Computed values

Calculations on BaPb₂As₂O₈ [P1, #1] with GGA-PBEsol yield an avg. distance from Ba to its 5 NNs of 2.740 Å.